DFT results

| Compound | Functional | Remark | Mean bond length [Å] | Formation energy [eV/atom] |
|---|---|---|---|---|
| amorphous Al-K-B-Si-O (cation ratio Al:K:B:Si = 35:24:23:18) | r2SCAN+rVV10 | a learned potential made the glass | 2.102 | -2.85 |
| amorphous B$_{25.4}$Mg$_{22.5}$O$_{35.5}$N$_{16.7}$ | r2SCAN+rVV10 | a learned potential made the glass | 1.804 | -2.16 |
| amorphous Si-Ba-B-O (cation ratio Si:Ba:B = 56:34:10) | r2SCAN+rVV10 | a learned potential made the glass | 2.194 | -3.08 |
| amorphous B$_{25.2}$Mg$_{22.3}$O$_{37.3}$N$_{15.2}$ | r2SCAN+rVV10 | a learned potential made the glass | 1.790 | -2.20 |
| amorphous B70Na30 oxide | r2SCAN+rVV10 | a learned potential made the glass | 1.844 | -2.47 |
| amorphous Si$_{27.3}$Mg$_{9.1}$B$_5$O$_{33.4}$N$_{25.2}$ | r2SCAN+rVV10 | a learned potential made the glass | 1.767 | -2.05 |
| amorphous Si$_{22.3}$Mg$_{11.1}$B$_{4.1}$Ca$_{3.7}$O$_{45.3}$N$_{13.5}$ | r2SCAN+rVV10 | a learned potential made the glass | 1.864 | -2.52 |